DFT results

TiTaPt2AlCu3 (Pmm2); PBEsol; density of states within about 0.2 eV of the Fermi energy: 0.613 states/eV per atom
VBBiO (P4/nmm); TM; density of states within about 0.2 eV of the Fermi energy: 0.378 states/eV per atom; degree of spin polarisation around EF: 21.41 %; largest single-site spin moment (m_max): 1.721 Bohr magnetons
orthorhombic ordered PbGe0.75Sn0.25 (No. 35); LDA; density of states within about 0.2 eV of the Fermi energy: 0.260 states/eV per atom
CaIr2Al7 (I4/mmm); r2SCAN+rVV10+SOC; density of states within about 0.2 eV of the Fermi energy: 0.435 states/eV per atom
CrMnSe4 (C2/m); PBEsol+SOC; density of states within about 0.2 eV of the Fermi energy: 0.388 states/eV per atom; largest single-site spin moment (m_max): 3.032 Bohr magnetons; largest single-atom μ_orb (magnitude): 0.037 Bohr magnetons
L12 FePd3 (No. 221); WC; density of states within about 0.2 eV of the Fermi energy: 0.722 states/eV per atom; degree of spin polarisation around EF: -42.86 %; largest single-site spin moment (m_max): 3.381 Bohr magnetons [observed: ordered moment = 2.7 μB (Cu3Au type, for Fe)]
cubic Al7Cd (No. 225); PBEsol (remark: doubtful); density of states within about 0.2 eV of the Fermi energy: 0.355 states/eV per atom
tetragonal GaNi5P (No. 123), +2% isotropic strain within the (100) plane; HSE03; density of states within about 0.2 eV of the Fermi energy: 0.114 states/eV per atom; strain energy per atom: 7.757 meV per atom; average in-plane stress (tensile positive): 5.167 GPa
tetragonal CuMgZr (No. 129); rev-vdW-DF2; density of states within about 0.2 eV of the Fermi energy: 0.457 states/eV per atom
tetragonal LuOSn (No. 129); HSE12s; density of states within about 0.2 eV of the Fermi energy: 0.158 states/eV per atom
monoclinic Ni3Pb4 (No. 12); r2SCAN; density of states within about 0.2 eV of the Fermi energy: 0.540 states/eV per atom
hexagonal Al3Cu2Lu (No. 191); r2SCAN+SOC; density of states within about 0.2 eV of the Fermi energy: 0.236 states/eV per atom
Ni2Cu2InSb (P-6m2); SOGGA; density of states within about 0.2 eV of the Fermi energy: 0.244 states/eV per atom
cubic Cu3Ge (No. 221); r2SCAN; density of states within about 0.2 eV of the Fermi energy: 0.298 states/eV per atom; mean magnitude of the group velocity on the Fermi surface: 10.32 10⁵ m/s
Cr4PtPd2Ni3 (P4mm); LDA (remark: not the ground state); density of states within about 0.2 eV of the Fermi energy: 1.245 states/eV per atom
Ir2SnPb7 (Cm), +0.5% biaxial strain in the (001) plane; PBEsol; density of states within about 0.2 eV of the Fermi energy: 0.441 states/eV per atom; strain energy per atom: 0.592 meV per atom; average in-plane stress (tensile positive): 0.696 GPa
tetragonal AlRe2V3 (No. 123); r2SCAN+rVV10; density of states within about 0.2 eV of the Fermi energy: 0.567 states/eV per atom; degree of spin polarisation around EF: 60.50 %; largest single-site spin moment (m_max): 0.997 Bohr magnetons
Cd4Pd2GaAl (P-6m2); r2SCAN-L; density of states within about 0.2 eV of the Fermi energy: 0.232 states/eV per atom
IrPtNi2Al4 (I4mm), -1.5% uniaxial strain along [110]; AM05; density of states within about 0.2 eV of the Fermi energy: 0.438 states/eV per atom
rhombohedral C3Mo2V2 (No. 160), at p = 12 GPa; MS-PBEl; density of states within about 0.2 eV of the Fermi energy: 0.548 states/eV per atom
NbSn2Se2S4 (C2/m), +0.75% biaxial strain in the (001) plane; r2SCAN+D3(BJ)-ATM; density of states within about 0.2 eV of the Fermi energy: 0.237 states/eV per atom; strain energy per atom: 0.709 meV per atom; average in-plane stress (tensile positive): 0.615 GPa
LiSmPd2P2 (P-3m1), -2.4% uniaxial strain along [1-100]; BEEF-vdW; density of states within about 0.2 eV of the Fermi energy: 1.442 states/eV per atom; degree of spin polarisation around EF: 66.16 %; largest single-site spin moment (m_max): 5.366 Bohr magnetons
tetragonal HfPt6Y (No. 123); WC; density of states within about 0.2 eV of the Fermi energy: 0.467 states/eV per atom
cubic CoMn4Nb (No. 216); PBEsol; density of states within about 0.2 eV of the Fermi energy: 0.852 states/eV per atom; degree of spin polarisation around EF: 1.15 %; isotropic shear modulus μ (Hill approximation): 112.0 GPa; Hill-averaged Young's modulus: 293.9 GPa; second-order elastic constant C11: 396.6 GPa; second-order elastic constant C12: 192.6 GPa